Computed values

According to GGA-PBEsol, a slab cut parallel to the (001) plane of cobalt diselenide (CoSe₂) (thickness ~10 Å, Te replacing the outermost Se atoms) has an E_vac − EF of 4.92 eV.
According to HSE, Mg₄ZnSn₃(110) (P4/mmm, tetragonal) (4.5 Å thick) has an E_vac − EF of 3.92 eV.
At the r²SCAN level, the (010) surface of TaNbCo2 (P21/m) (7.8 Å film) shows an E_vac − EF of 4.44 eV.
According to r²SCAN, Ba₂PdSn₆(101̄0) (P3̄m1, trigonal) (17.8 Å thick) has an E_vac − EF of 2.96 eV.
At the r²SCAN level, YIr₂GaSi(100) (P4/nmm, tetragonal) (10.2 Å thick) shows an E_vac − EF of 4.19 eV.
At the HSE level, Fe₂CoB₂(101) (P4/mbm, tetragonal) (6.3 Å thick) (remark: doubtful) shows an E_vac − EF of 4.28 eV.
According to r²SCAN, Ta at the Nb position in a sheet of NbAsSe₅ (1/4 substitution) (remark: doubtful: the k-mesh, or the interpolation on it, may be too coarse) has an E_vac − EF of 4.83 eV.
At the r²SCAN level, Zr₃Ta₂C₅(100) (C2/m, monoclinic) (4.7 Å thick) shows an E_vac − EF of 4.77 eV.
According to GGA-PBEsol, Sc₃Ir₂Zn(101) (P4/mmm, tetragonal) (12.1 Å thick) has an E_vac − EF of 3.86 eV.
At the r²SCAN level, PdAu₂(112̄0) (R3̄m, rhombohedral) (5.7 Å thick) shows an E_vac − EF of 5.05 eV.
At the r²SCAN level, SrLaAgIn(110) (F4̄3m, cubic) (11.0 Å thick) shows an E_vac − EF of 2.95 eV.
At the r²SCAN level, CoNi₂Se₄(001) (C2/m, monoclinic) (5.3 Å thick) shows an E_vac − EF of 5.35 eV.